Within r2SCAN, copper substituted for silicon at the Σ11 (113)[1-10] symmetrical tilt grain boundary in fluorite-structured NiSi2 (X_Si substitutional at the GB, distance to GB plane 3.1 Å, one X atom per 0.72 nm²) (remark: not checked against measurements) is found to have a solute binding energy relative to a substitutional site in bulk NiSi2, negative if bound of 1.13 eV.
S substituting for Ni at the metastable form of the coincidence interface of Si-terminated NiSi2(111) with O-terminated α-quartz SiO2(0001) (most open Ni site, solute density 1/0.88 nm⁻², coincidence cell 7:4, twist 19.1°, ε(SiO2) = 2.4%, 2.4%) was studied in r2SCAN (remark: not checked against measurements; an idealized interface, with no sites tried inside the SiO2; the partner has distorted; the clean interface may be only metastable), where its solute binding energy relative to a substitutional site in bulk NiSi2, negative if bound equals -4.01 eV.
Within r2SCAN, S substituting for Si at the metastable form of the coincidence interface of Si-terminated NiSi2(111) with N-terminated TiN(111) (substitutional on Si (1.1 Å from the interface plane, one solute per 0.88 nm²), 7:12 commensurate cells, misorientation 10.9°, TiN strains -2.8% and -2.8%) (remark: not checked against measurements; an idealized interface, with no sites tried inside the TiN; the clean interface may be only metastable) is found to have a solute binding energy relative to a substitutional site in bulk NiSi2, negative if bound of -0.63 eV.